Simulation summary

Within r2SCAN, a hole-induced peroxide defect (self-trapped holes, net charge +2) in amorphous In-Ga-Zn oxide of atomic ratio In:Ga:Zn = 5:1:6 (charge +2, as a peroxide ion, with O bonded to Zn at 1.99 Å, Zn at 2.07 Å, Zn at 2.43 Å, and O bonded to Zn at 1.91 Å, In at 2.32 Å, Zn at 2.46 Å) (remark: a learned potential made the glass; the holes would rather be in the valence band) is found to have an O–O bond length of 1.508 Å, a highest harmonic vibrational frequency of the defect atoms (host fixed) of 831 cm^-1 and an average Bader charge of those O atoms of -0.71 e.
a peroxide O-O bond arising from self-trapping of holes (net charge +2) in low-density InGaZnO4 glass (ρ = 5.53 g·cm⁻³) (charge +2, as a peroxide ion, with O bonded to Zn at 1.94 Å, Zn at 2.12 Å, and O bonded to Zn at 2.01 Å, Zn at 2.08 Å, In at 2.42 Å) was studied in r2SCAN (remark: a learned potential made the glass; the holes would rather be in the valence band), where its O–O bond length equals 1.506 Å, its highest harmonic vibrational frequency of the defect atoms (host fixed) equals 809 cm^-1 and its average Bader charge of those O atoms equals -0.70 e.
an interstitial O2 molecule in 2:1:3 amorphous In-Ga-Zn oxide (ratio In:Ga:Zn) (charge -2, as a peroxide ion, with O bonded to Zn at 1.93 Å, In at 2.27 Å, and O bonded to Ga at 1.96 Å, Zn at 2.03 Å) was studied in r2SCAN (remark: a learned potential made the glass; in a larger cell the conduction band may take its electrons), where its O–O bond length equals 1.471 Å, its highest harmonic vibrational frequency of the defect atoms (host fixed) equals 884 cm^-1 and its average Bader charge of those O atoms equals -0.72 e.
Within r2SCAN, interstitial O2 in amorphous In-Zn-O (In:Zn = 1:2) (charge 0, as a triplet O2 molecule, with O bonded to no metal, and O bonded to Zn at 2.34 Å, Zn at 2.44 Å) (remark: a learned potential made the glass) is found to have an O–O bond length of 1.223 Å, a highest harmonic vibrational frequency of the defect atoms (host fixed) of 1438 cm^-1 and an average Bader charge of those O atoms of -0.12 e.
an interstitial O2 molecule in 4:2:3 amorphous In-Ga-Zn oxide (ratio In:Ga:Zn) (charge -2, as a peroxide ion, with O bonded to Zn at 2.11 Å, In at 2.25 Å, and O bonded to Ga at 1.96 Å, In at 2.21 Å) was studied in r2SCAN (remark: a learned potential made the glass), where its O–O bond length equals 1.479 Å, its highest harmonic vibrational frequency of the defect atoms (host fixed) equals 874 cm^-1 and its average Bader charge of those O atoms equals -0.71 e.
Within r2SCAN, interstitial O in amorphous Ga-Zn-O with an Ga/Zn atomic ratio of 2/1 (charge 0, as a peroxide ion, with O bonded to Ga at 1.89 Å, Zn at 2.10 Å, and O bonded to Ga at 1.95 Å, Zn at 2.16 Å, Zn at 2.22 Å) (remark: a learned potential made the glass) is found to have an O–O bond length of 1.503 Å, a highest harmonic vibrational frequency of the defect atoms (host fixed) of 867 cm^-1 and an average Bader charge of those O atoms of -0.71 e.
interstitial O2 in amorphous In-Zn-O (In:Zn = 5:1) (charge -2, as a peroxide ion, with O bonded to Zn at 2.03 Å, In at 2.20 Å, In at 2.34 Å, and O bonded to In at 2.29 Å, In at 2.51 Å) was studied in r2SCAN (remark: a learned potential made the glass; in a larger cell the conduction band may take its electrons), where its O–O bond length equals 1.496 Å, its highest harmonic vibrational frequency of the defect atoms (host fixed) equals 838 cm^-1 and its average Bader charge of those O atoms equals -0.74 e.